Calculated properties

When LaMnSbO (P4/nmm) is calculated with GW (G0W0@r²SCAN), the calculated bandgap energy is 1.2 eV.
When HfSeSi (No. 129) is calculated with HSE06, the calculated bandgap energy is 0.0 eV.
When Ba2Cu2NpSe5 (C2/m) is calculated with HSE06, the calculated bandgap energy is 1.3 eV.
We ran r2SCAN on CCe2Os2Si2 (No. 12) and found that its calculated bandgap energy is 0.0 eV.
When AgS3SrY (No. 12) is calculated with HSE06, the calculated bandgap energy is 1.8 eV.
We ran HSE06 on BaO8Re2 (No. 164) and found that its calculated bandgap energy is 5.5 eV.
When KMnNiS3 (No. 11) is calculated with HSE06, the calculated bandgap energy is 0.0 eV.
We ran r2SCAN on CuNdSn (No. 186) (remark: 4f levels left out) and found that its calculated bandgap energy is 0.0 eV.